Computed values

We ran r²SCAN on a Zn atom (neighbours O at 1.95, 1.99, 2.11 and 2.26 Å; nearest metal Ga at 3.04 Å; 3.37 Å from the defect) at an O vacancy (charge +2; the missing O was bonded to 2 Ga and 2 Zn; nearest metals Ga at 1.8 Å, Ga at 2.0 Å, Zn at 2.1 Å, Zn at 2.6 Å and Zn at 3.4 Å) in a-GaZnO (Ga:Zn = 1:1) (remark: such values missed their lab check; a learned potential made the glass; the sign means little, as η is near 1) and found that its ⁶⁷Zn quadrupolar coupling constant C_Q is -28.9 MHz and its EFG asymmetry parameter η is 0.97.

We ran r²SCAN on a Zn atom (bonded to 3 O; to 4 O without the defect; 2.38 Å from the defect) at an O vacancy holding one H (charge +1; as H on metal; the missing O was bonded to 1 Ga and 3 Zn; nearest metals Zn at 1.9 Å, Ga at 2.0 Å, Zn at 2.0 Å, Zn at 2.4 Å and Zn at 3.1 Å) in amorphous Ga-Zn oxide (Ga:Zn = 1:5) (remark: such values missed their lab check; a learned potential made the glass) and found that its ⁶⁷Zn quadrupolar coupling constant C_Q is 46.6 MHz and its EFG asymmetry parameter η is 0.48.

We ran HSE06 on r2SCAN geometries on a Zn atom (bonded to 4 O and 1 H; to 5 O without the defect; 2.15 Å from the defect) at an O vacancy holding one H (charge +1; as H on metal; the missing O was bonded to 1 In and 3 Zn; nearest metals Zn at 1.7 Å, Zn at 2.0 Å, Zn at 2.3 Å, In at 2.8 Å and In at 3.1 Å) in a-InZnO (In:Zn = 1:2) (remark: such values missed their lab check; a learned potential made the glass; includes a lasting rearrangement of the glass) and found that its ⁶⁷Zn quadrupolar coupling constant C_Q is 29.9 MHz.

We ran HSE06 on r2SCAN geometries on a Zn atom (bonded to 4 O; to 5 O without the defect; 2.52 Å from the defect) at interstitial H (charge -1; as a hydroxyl; nearest metals Zn at 2.0 Å, Zn at 2.3 Å, Zn at 2.5 Å, Zn at 2.5 Å and Zn at 2.8 Å) in amorphous In-Zn oxide (In:Zn = 1:5) (remark: such values missed their lab check; a learned potential made the glass; it may ionize in a larger cell; metals trap two of the electrons, and in HSE06 such forms are almost never as stable as charge +1) and found that its ⁶⁷Zn quadrupolar coupling constant C_Q is 23.4 MHz.